Simulation summary

compound & space group & system & expt. & functional & electron affinity [eV] \\
\hline
CrPSe$_{4}$ & C2/m & nanosheet, 1-layer-thick film & - & rev-vdW-DF2 & 5.29 \\
ordered Mg$_{0.25}$Zn$_{0.75}$S$_{0.5}$Se$_{0.5}$ & P3m1 & (11-20) slab, 5.9 Å thick layer & - & HSE06@PBE & 3.12 \\
Si$_{2}$N$_{2}$O & Cmc2$_{1}$ & (110) slab, 9.4 Å thick layer & - & PBEsol & 3.09 \\
ordered Si$_{0.5}$Ge$_{0.5}$ & C2/c & (001) slab, hydrogen-terminated film, 13.9 Å thick & - & LDA & 3.89 \\
Pb$_{4}$CdSTe$_{4}$ & R3m & (11-20) slab, 8.8 Å thick layer & - & PBEsol & 3.85 \\
3C-SiC & F-43m & (110) surface, 7.7 Å film, hydrogen-capped & - & PBE+D3(BJ) & 3.03 \\
ordered Ga$_{0.5}$Al$_{0.5}$Sb & R3m & (11-20) slab, 8.7 Å thick layer & - & SCAN & 4.11 \\
Hf$_{3}$S$_{5}$Se & R3 & nanosheet, 1-layer-thick film & - & PBEsol & 5.12 \\
AlInGaPSb$_{2}$ & C222$_{1}$ & (110) slab, 17.2 Å thick layer & - & PBE0@PBE & 3.12 \\
ordered Ga$_{0.5}$Al$_{0.5}$BN$_{2}$ & Cm & (010) slab, 7.1 Å thick layer & - & PBEsol & 3.23 \\
tetragonal gamma-LiAlO$_{2}$ & - & (001) slab, 7.8 Å thick layer & - & PBEsol & 2.56 \\
rutile SnO$_{2}$ & - & (001) slab, 8.0 Å thick layer & SnO2 (P42/mnm): electron affinity = 4.8 eV & PBE0@PBE & 5.28 \\